At the HSE06 ΔSCF on r2SCAN+rVV10 geometries level, a surface O atom (bonded to 2 Ti, and to In of the adsorbate; level with the adsorbate-free surface's top heavy atom; one of 2 alike) beside the adsorbed product of the step InMe3 → InMe2* + Me* on pristine rutile TiO2(110) (adsorption density 0.87 nm⁻²) (remark: its lab check passed, but had no case like this; the product may have lower forms) shows an O 1s core-level binding energy (CLBE, from the surface's pre-adsorption vacuum level, aligned to one measured peak) of 535.72 eV and a XPS chemical shift of O 1s from the substrate component of -0.42 eV.
According to rev-vdW-DF2//r2SCAN+rVV10, the etch step NF3(g) → 2 F (each on 3 Ni) + NF (on 3 Ni) (NF3 breaking its N-F bond) on bare Ni(111) (0.83 nm² cell) (remark: not checked against measurements) has an adsorption energy before reaction (negative if bound) of -0.26 eV and a reaction energy relative to the separated reactants of -4.94 eV.
At the r2SCAN level, a pair made of a C-for-O substitution and a N-for-O substitution in monoclinic Ga2O3 (charge +1, at a 3-fold site of O, C1 symmetry, local vibrational mode: the 2nd highest of 2) (remark: its lab check passed, but had no case like this; may lie within the host's longitudinal optical band) shows a change in harmonic vibrational frequency on ¹⁵N labelling of the ¹⁴N atom of the defect of -5.6 1/cm.
According to HSE06, a Ni-for-Al substitution in alpha-Al2O3 (charge -2, spin 1/2, about C1 symmetry, nucleus: O with 3 Al at 1.78 to 1.87 Å, 2.37 Å from the atom with the most spin) has an isotropic hyperfine parameter a for ¹⁷O of -3.90 MHz, an anisotropic part b of the ¹⁷O hyperfine interaction (A∥ = a_iso + 2b) of -1.71 MHz, an eQV_zz/h at the ¹⁷O nucleus of 3.08 MHz, a ηQ of 0.53, a spin density integrated over the atom's Voronoi cell of 0.004 electrons and a local p-channel spin population (PAW-sphere projection) of 0.004 electrons.
According to DD-PBE0, H_i in a-In-W-O (In:W = 14:1) (remark: a learned potential made the glass; not checked against measurements; in r2SCAN it would probably ionise first at most sites) has a lowest single-hop barrier, standard deviation over sites (q = -1, H moves among the metals) of 0.37 eV.
At the rev-vdW-DF2 level, an ordered monolayer of the sulfonic acid C4H10O3S (R-SO3H → RSO3* + ½ H2, R = butyl) on bare Ag(111) (3.97 molecules per nm², 2 per cell) shows a gauche defect count of the molecular tails of 0 per cell, a mean number of adsorbate–substrate bonds of 3 per molecule and an avg. bond length, adsorbate O to substrate Ag of 2.36 Å.
At the RPBE//rev-vdW-DF2 level, the Al(CH3)3 adsorbate on the Al3Sc(111) slab with mixed Al–Sc termination and a pre-existing adlayer of 8.6 CH3 units per nm² (1.16 nm² surface supercell) (remark: the same calculation in rev-vdW-DF2 missed its lab check on clean surfaces; it binds differently on the clean surface) shows a change in adsorbate binding energy from the clean surface (positive = weakened, negative = strengthened) of 0.37 eV.
At the r2SCAN+rVV10 on rescaled rev-vdW-DF2 geometries level, substitutional Mo at the Ti site 0.2 Å below the Si/Ti-terminated Ti5Si3(0001) surface (remark: the same calculation in rev-vdW-DF2 missed its lab check on pure metals; the slab may have a lower magnetic state) shows a substitution energy E_sub (Mo on the Ti site, elemental solid reference states) of 0.64 eV and a segregation energy E_seg with respect to the same type of site at a depth of 5.1 Å (negative if this site is favoured) of -0.17 eV.
According to r2SCAN+rVV10, the band of the O-H stretch of OH bonded to two Hf (the higher in wavenumber of 2 such; one mode per cell) at the reacting site after the step O-HfCl3* + H2O → O-HfCl2(OH)* + HCl (earlier: HfCl4 binds at O-H and loses Cl as HCl) on amorphous HfO2 slab bearing 6.7 OH per square nanometer of surface (1.2 nm² supercell) (remark: such values missed their lab check in r2SCAN+rVV10; one small patch, and a learned potential made the glass; the product may have lower forms) has an ω_harm of 3848 1/cm, a Morse estimate of the anharmonic vibrational wave number of 3663 1/cm and a harmonic vibrational frequency upon H-to-D isotopic substitution of 2802 1/cm.
According to PBE0-D3(BJ)/SMD//B3LYP-D4, the aqueous oxidation of the Si-Sb bond of SiF3-SbH2 (a cluster model of antimony-doped silicon) by peracetic acid (3 further explicit waters, etchant at 1 mol/L, multistep oxidation) (remark: this method missed its lab check; the change with temperature is unreliable) has a log10 k (Eyring, per bond, k in s⁻¹, 80 °C, 1 M etchant) of 5.0.
At the r2SCAN level, an In atom (bonded to 5 O; 3.09 Å from the defect) at interstitial H (charge -1; as H on metal; nearest metals In at 1.8 Å, In at 2.0 Å, In at 3.1 Å, In at 3.2 Å and In at 3.2 Å) in amorphous form of In2O3 (remark: such values missed their lab check, which had only other elements; a learned potential made the glass; usually not the lowest form at this charge) shows an indium-115 quadrupolar coupling C_Q of -204 MHz and an asymmetry parameter η of the electric field gradient tensor of 0.40.
At the HSE06 level, a Ca-for-La substitution in cubic La2O3 (Ia-3) (substitutional on Wyckoff site 24d with 6 oxygen atoms around it at a mean 2.45 Å, each species in equilibrium with its pure element) (remark: a hybrid suits this metal reservoir poorly; not checked against measurements) shows a formation energy (EF = Eg/2) of 2.50 eV, a favoured charge state with the Fermi energy at the middle of the band gap of -1 e, a formation energy in the +2 charge state with the Fermi level at the valence band maximum of 2.66 eV, a formation energy in the +1 charge state with the Fermi level at the valence band maximum of 2.92 eV and a formation energy in the -1 charge state with the Fermi level at the valence band maximum of 4.97 eV.